Computed values

* SiOCH model surface of methylated a-SiO2 (2.8 Si-CH3/nm², 1.4 OH/nm²), reaction C4H12NSi* + H2O → C4H13NOSi + H* at a full inhibitor layer of bis(dimethylamino)dimethylsilane (bound by SiMe2(NMe2)2 + H* → SiC4H12N* + C2H7N; 0.7 per nm²), supercell area 1.45 nm², p_gas = 10 Pa: transition-state theory on r2SCAN+rVV10 (remark: this method missed its lab check on layers' densities and losses; one patch of a glass that a learned potential made; the slab may have a lower form) activation energy for reaction out of the adsorbed state from the Arrhenius equation at 250 °C 1.56 eV, log10(A / s⁻¹) for the reaction from the adsorbed state at 250 °C 9.8, log10 of the first-order rate constant for reaction of the adsorbed species, in s⁻¹, at 250 °C -5.2, lg(k_rev/s⁻¹), T = 250 °C -3.0, EA (Arrhenius) for volatile product desorption at 250 °C 0.74 eV, log10 of the product desorption prefactor in s⁻¹ (250 °C) 18.2
* Ru(0001) (clean surface), reaction Hf(NMe2)4 → C8H23HfN4* + H* (by C-H scission; Hf(NMe2)4 = tetrakis(dimethylamido)hafnium) at a full inhibitor layer of hexafluoroacetylacetone (enol) (bound by Hhfac → C5HO2F6* + ½ H2; 2.5 per nm²), supercell area 1.57 nm², p_gas = 10 Pa: transition-state theory on optB88-vdW//r2SCAN+rVV10 (remark: not checked against measurements; the inhibitors move aside, over an unknown barrier; with estimated vibrations) activation energy for reaction out of the adsorbed state from the Arrhenius equation at 250 °C 0.65 eV, log10 of the first-order rate constant for reaction of the adsorbed species, in s⁻¹, at 250 °C 2.3, log10 of the reactive sticking probability at 250 °C -7.4
* a-HfO2 (6.7 OH/nm²), reaction O-H* + HfCp(NMe2)3 → O-Hf(C5H5)(NMe2)2* + HNMe2 (HfCp(NMe2)3 = (cyclopentadienyl)tris(dimethylamido)hafnium) at a full inhibitor layer of butyl(dimethylamino)dimethylsilane (bound by SiMe2(nBu)(NMe2) + H* → SiC6H15* + C2H7N; 2.5 per nm²), less one molecule per cell,, supercell area 1.19 nm², p_gas = 10 Pa: transition-state theory on optB88-vdW//r2SCAN+rVV10 (remark: not checked against measurements; one patch of a glass that a learned potential made; with estimated vibrations) activation energy for reaction out of the adsorbed state from the Arrhenius equation at 250 °C 1.03 eV, log10 of the first-order rate constant for reaction of the adsorbed species, in s⁻¹, at 250 °C -0.5, lg(k_rev/s⁻¹), T = 250 °C 8.4, log10 of the reactive sticking probability at 250 °C -8.8
* bare Cu(111), reaction [CH3O3S]* + Ru(tmm)(CO)3 → [CH3O3S]Ru(tmm)(CO)2* + CO (Ru(tmm)(CO)3 = tricarbonyl(trimethylenemethane)ruthenium) at a full inhibitor layer of methanesulfonic acid (bound by MeSO3H → CH3SO3* + ½ H2; 5.4 per nm²), 1.48 nm² cell, gas at 10 Pa: transition-state theory on optB88-vdW//r2SCAN+rVV10 (remark: not checked against measurements; an unconfirmed saddle; the reference layer relaxed to a lower form; with estimated vibrations) activation energy for reaction out of the adsorbed state from the Arrhenius equation at 250 °C 1.76 eV, log10 of the first-order rate constant for reaction of the adsorbed species, in s⁻¹, at 250 °C -3.9, lg(k_rev/s⁻¹), T = 250 °C 7.3, log10 of the reactive sticking probability at 250 °C -16.8
* Pt(111) (clean surface), reaction MoCl5 → MoCl4* + Cl* at a full inhibitor layer of (dimethylamino)trimethylsilane (bound by SiMe3(NMe2) → SiC5H14N* + ½ H2; 1.8 per nm²), less one molecule per cell,, supercell area 1.67 nm², p_gas = 10 Pa: transition-state theory on r2SCAN+rVV10 (remark: not checked against measurements; an unconfirmed saddle; with estimated vibrations) activation energy for reaction out of the adsorbed state from the Arrhenius equation at 400 °C 0.14 eV, log10(A / s⁻¹) for the reaction from the adsorbed state at 400 °C 13.2, log10 of the first-order rate constant for reaction of the adsorbed species, in s⁻¹, at 400 °C 12.2, lg(k_rev/s⁻¹), T = 400 °C 11.1, log10 of forward reaction events per site per second at 400 °C, disregarding the reverse reaction 4.1
* amorphous Si3N4 with 4.3 NH2 and 4.3 NH per nm², reaction [C6H3N3]H* + RuO4 → [C6H3N3]ORuO2(OH)* at a full inhibitor layer of benzotriazole (bound by benzotriazole + NH2* → C6H4N3* + NH3; 3.4 per nm²), 1.16 nm² cell, gas at 10 Pa: transition-state theory on HSE06-D3(BJ)//r2SCAN+rVV10 (remark: not checked against measurements; its edge-sharing tetrahedra may be unusually reactive; one patch of a glass that a learned potential made; the slab has a lower form; with estimated vibrations) activation energy for reaction out of the adsorbed state from the Arrhenius equation at 250 °C 0.78 eV, log10 of the first-order rate constant for reaction of the adsorbed species, in s⁻¹, at 250 °C 4.2, lg(k_rev/s⁻¹), T = 250 °C -10.9, log10 of the reactive sticking probability at 250 °C -6.0
* Al2O3 (amorphous, 7.2 OH/nm²) with the adsorbate from Ru(dmbd)(CO)3 → Ru(dmbd)(CO)2* + CO, reaction Ru(dmbd)(CO)2* + H2 → Ru(dmbd)(CO)2(H2) (which leaves the surface), supercell area 1.11 nm², p_gas = 10 Pa: transition-state theory on r2SCAN+rVV10 (remark: not checked against measurements; one patch of a glass that a learned potential made; the slab has a lower form) activation energy for reaction out of the adsorbed state from the Arrhenius equation at 250 °C 0.75 eV, log10(A / s⁻¹) for the reaction from the adsorbed state at 250 °C 11.9, log10 of the first-order rate constant for reaction of the adsorbed species, in s⁻¹, at 250 °C 4.6, lg(k_rev/s⁻¹), T = 250 °C 9.0, EA (Arrhenius) for volatile product desorption at 250 °C 0.69 eV, log10 of the product desorption prefactor in s⁻¹ (250 °C) 18.0
* amorphous WO3 slab with a surface OH density of 4.1 per nm², modeling the native oxide on tungsten, reaction O-H* + Ru(tmm)(CO)3 → O-Ru(CO)3(tmm·H)* (Ru(tmm)(CO)3 = tricarbonyl(trimethylenemethane)ruthenium) at a full inhibitor layer of trimethoxy(propyl)silane (bound by Si(nPr)(OMe)3 + H* → SiC5H13O2* + CH4O; 2.0 per nm²), supercell area 1.46 nm², p_gas = 10 Pa: transition-state theory on optB88-vdW//r2SCAN+rVV10 (remark: not checked against measurements; a structure isn't fully relaxed; an upper limit; from a constrained structure, not a true saddle; one patch of a glass that a learned potential made; other bonds change too; the true top may be higher; with estimated vibrations) activation energy for reaction out of the adsorbed state from the Arrhenius equation at 250 °C 1.47 eV, log10 of the first-order rate constant for reaction of the adsorbed species, in s⁻¹, at 250 °C -1.1, log10 of the reactive sticking probability at 250 °C -12.7
* bare (100) face of TiN, reaction [C4H10O3P]* + Ru(chd)(CO)3 → [C4H10O3P]Ru(chd)(CO)2* + CO (Ru(chd)(CO)3 = tricarbonyl(1,3-cyclohexadiene)ruthenium) at a full inhibitor layer of butylphosphonic acid (bound by BuPO3H2 → PC4H10O3* + ½ H2; 5.6 per nm²), supercell area 1.78 nm², p_gas = 10 Pa: transition-state theory on optB88-vdW//r2SCAN+rVV10 (remark: not checked against measurements; from a constrained structure, not a true saddle; its electronic state is in doubt; with estimated vibrations) activation energy for reaction out of the adsorbed state from the Arrhenius equation at 250 °C 8.11 eV, log10 of the first-order rate constant for reaction of the adsorbed species, in s⁻¹, at 250 °C -66.8
* Co(0001) (clean surface), reaction hexyne → C6H9* + H* (by C-H scission; hexyne = 3-hexyne), supercell area 0.84 nm², p_gas = 10 Pa: transition-state theory on optB88-vdW//r2SCAN+rVV10 (remark: r2SCAN+rVV10 missed its lab check on sticking probabilities) activation energy for reaction out of the adsorbed state from the Arrhenius equation at 250 °C 0.49 eV, log10 of the first-order rate constant for reaction of the adsorbed species, in s⁻¹, at 250 °C 8.7, lg(k_rev/s⁻¹), T = 250 °C 9.1, log10 of the reactive sticking probability at 250 °C 0.0
* W(110) (clean surface), reaction HfCp(NMe2)3 → Hf(C5H5)(NMe2)2* + NMe2* (HfCp(NMe2)3 = (cyclopentadienyl)tris(dimethylamido)hafnium) at a full inhibitor layer of hexanethiol (bound by HexSH → C6H13S* + ½ H2; 6.1 per nm²), supercell area 1.48 nm², p_gas = 10 Pa: transition-state theory on rev-vdW-DF2//r2SCAN+rVV10 (remark: not checked against measurements; a structure isn't fully relaxed; a surface atom is drawn up, over an unknown barrier; from a constrained structure, not a true saddle; with estimated vibrations) activation energy for reaction out of the adsorbed state from the Arrhenius equation at 250 °C 10.39 eV, log10 of the first-order rate constant for reaction of the adsorbed species, in s⁻¹, at 250 °C -91.9, log10 of the reactive sticking probability at 250 °C -108.8
* bare Si(100), with buckled dimers (p(2×2)), reaction SiH3Cl → SiH3* + Cl*, 1.18 nm² cell, gas at 10 Pa: transition-state theory on optB88-vdW//r2SCAN+rVV10 (remark: r2SCAN+rVV10 missed its lab check on sticking probabilities; a lower path may exist; with estimated vibrations) activation energy for reaction out of the adsorbed state from the Arrhenius equation at 250 °C 0.23 eV, log10 of the first-order rate constant for reaction of the adsorbed species, in s⁻¹, at 250 °C 9.6, lg(k_rev/s⁻¹), T = 250 °C -6.7, log10 of the reactive sticking probability at 250 °C -1.5
* amorphous TiO2 with 4.1 OH per nm², reaction O-H* + Hf(NMe2)4 → O-Hf(NMe2)3* + HNMe2 (Hf(NMe2)4 = tetrakis(dimethylamido)hafnium) at a full inhibitor layer of pyridine (bound by pyridine + H* → C5H6N*; 1.4 per nm²), 1.46 nm² cell, gas at 10 Pa: transition-state theory on optB88-vdW//r2SCAN+rVV10 (remark: not checked against measurements; from a constrained structure, not a true saddle; one patch of a glass that a learned potential made; the reference layer relaxed to a lower form; with estimated vibrations) activation energy for reaction out of the adsorbed state from the Arrhenius equation at 250 °C 0.68 eV, log10 of the first-order rate constant for reaction of the adsorbed species, in s⁻¹, at 250 °C 6.5, log10 of the reactive sticking probability at 250 °C 0.0
* a-InGaZnO4 (6.9 OH/nm²), reaction O-H* + Hf(NMe2)4 → O-Hf(NMe2)3* + HNMe2 (Hf(NMe2)4 = tetrakis(dimethylamido)hafnium) at a full inhibitor layer of butanethiol (bound by BuSH + OH* → C4H9S* + H2O; 5.2 per nm²), less one molecule per cell,, supercell area 1.16 nm², p_gas = 10 Pa: transition-state theory on optB88-vdW//r2SCAN+rVV10 (remark: not checked against measurements; a surface atom is drawn up, over an unknown barrier; an unconfirmed saddle; one patch of a glass that a learned potential made; the slab has a lower form; with estimated vibrations) activation energy for reaction out of the adsorbed state from the Arrhenius equation at 250 °C 1.40 eV, log10 of the first-order rate constant for reaction of the adsorbed species, in s⁻¹, at 250 °C -3.5, lg(k_rev/s⁻¹), T = 250 °C 8.0, log10 of the reactive sticking probability at 250 °C -15.0
* OH-covered Cu2O(100) (5.6 bridging OH per nm²), a model for native Cu oxide, reaction C2H3O2* + H2 → AcOH + H* at a full inhibitor layer of acetic acid (bound by AcOH + OH* → C2H3O2* + H2O; 5.6 per nm²), supercell area 1.43 nm², p_gas = 10 Pa: transition-state theory on HSE06-D3(BJ)//r2SCAN+rVV10 (remark: r2SCAN+rVV10 missed its lab check on layers' densities and losses; a lower path may exist; the reference surface relaxed to a lower form) activation energy for reaction out of the adsorbed state from the Arrhenius equation at 250 °C 0.75 eV, log10 of the first-order rate constant for reaction of the adsorbed species, in s⁻¹, at 250 °C 3.1, lg(k_rev/s⁻¹), T = 250 °C 10.8, log10 of the reactive sticking probability at 250 °C -10.4
* bare C54-TiSi2(001), reaction [C4H9O3P]* + Ru(tmm)(CO)3 → [C4H9O3P]Ru(tmm)(CO)2* + CO (Ru(tmm)(CO)3 = tricarbonyl(trimethylenemethane)ruthenium) at a full inhibitor layer of butylphosphonic acid (bound by BuPO3H2 → PC4H10O3* + H*; 3.8 per nm²), 1.57 nm² cell, gas at 10 Pa: transition-state theory on optB88-vdW//r2SCAN+rVV10 (remark: not checked against measurements; the slab has a lower form; with estimated vibrations) activation energy for reaction out of the adsorbed state from the Arrhenius equation at 250 °C 2.08 eV, log10 of the first-order rate constant for reaction of the adsorbed species, in s⁻¹, at 250 °C -8.6, lg(k_rev/s⁻¹), T = 250 °C 11.0, log10 of the reactive sticking probability at 250 °C -18.1
* Mo(110) (clean surface), reaction Hf(NMe2)4 → C8H23HfN4* + H* (by C-H scission; Hf(NMe2)4 = tetrakis(dimethylamido)hafnium) at a full inhibitor layer of bis(dimethylamino)dimethylsilane (bound by SiMe2(NMe2)2 → SiC6H17N2* + ½ H2; 2.0 per nm²), less one molecule per cell,, supercell area 1.54 nm², p_gas = 10 Pa: transition-state theory on rev-vdW-DF2//r2SCAN+rVV10 (remark: not checked against measurements; an unconfirmed saddle; the inhibitors move aside, over an unknown barrier; with estimated vibrations) activation energy for reaction out of the adsorbed state from the Arrhenius equation at 250 °C 0.59 eV, log10 of the first-order rate constant for reaction of the adsorbed species, in s⁻¹, at 250 °C 7.4, lg(k_rev/s⁻¹), T = 250 °C 1.7, log10 of the reactive sticking probability at 250 °C -4.7